Calculated properties

CCSD(T)//PBE0-D3(BJ) run on gas-phase reaction [LiI]2 → 2 LiI finished: dissociation enthalpy at 298 K = 187.9 kJ/mol
LAK + Landauer transport run on Ag at the Σ7 (21-30)[0001] symmetric tilt grain boundary in hcp Ru, substituting for Ru, 1.64 solute atoms per nm² (remark: the same calculation in r2SCAN missed its lab check on pure metals' clean boundaries; may not be converged) finished: specific resistance added to the clean boundary's = 0.16 fΩ m², specific resistance = 0.738 fΩ m², mean electron reflection probability = 52.0 %, Landauer conductance per area = 0.7047 ×10¹⁵ S/m²
r2SCAN+rVV10 run on clean (010) facet of β-Ga₂O₃, top Ga atom (originally bonded to 3 O) carrying 3 Cl and 1 NH3 (the surface has 3 H on its O atoms), surface unit cell of 1.37 nm² (remark: a state may be metastable; the surface is metastable, as it has a lower form) finished: Bader charge of the Ga atom = 1.78 e, total Bader charge of the ligands = -1.69 e, outward displacement of the Ga atom = 2.07 Å, length of the Ga atom's shortest bond to the surface = 1.82 Å, number of the Ga atom's remaining bonds to the surface = 1
HSE06 run on O_i in a-In-Ga-Zn-O (In:Ga:Zn = 1:3:6), average over sites, Fermi energy at the conduction band bottom, with respect to ½O₂ (remark: a learned potential made the glass; not checked against measurements, and a related check on crystals missed) finished: formation energy (charge 0) = 0.96 eV, formation energy (charge -2) = -1.40 eV
r2SCAN+rVV10//rev-vdW-DF2 run on reaction Ni(dmap)2* + O* → Ni(CH3N(CH2)CH2CH(CH3)O)(dmap)* + OH* on Ni(111), dmap: 1-dimethylamino-2-propoxide (remark: the same calculation in rev-vdW-DF2 missed its lab check) finished: activation barrier from the separately adsorbed reactants = 1.24 eV
HSE06 run on diamond cubic Si, substitutional Sb adjacent to the vacancy (Sb_Si–V_Si), charge 0, spin 1/2, about Cs symmetry, nucleus: Si with 4 Si at 2.36 Å, 3.83 Å from the atom with the most spin (remark: the ground state is unsure; the isotropic part lacks core polarization) finished: principal ²⁹Si hyperfine value (smallest in size) = -22.2 MHz, principal ²⁹Si hyperfine value (middle in size) = -23.2 MHz, principal ²⁹Si hyperfine value (largest in size) = -37.6 MHz
ωB97M-V//ωB97X-D3(BJ) run on gaseous In(NMe2)2, name: bis(dimethylamido)indium finished: N 2p share of the extra electron's orbital in the relaxed anion = 36 %, In 5s share of the extra electron's orbital in the relaxed anion = 29 %, In 5p share of the extra electron's orbital in the relaxed anion = 19 %, H 1s share of the extra electron's orbital in the relaxed anion = 8 %, root-mean-square radius of the extra electron's orbital in the relaxed anion = 2.4 Å
ωB97M(2)//PBE0-D3(BJ) run on gas-phase reaction Al(CH3)Cl2 → AlCl + CH3Cl (remark: not checked against measurements) finished: reaction enthalpy at 298 K = 285.8 kJ/mol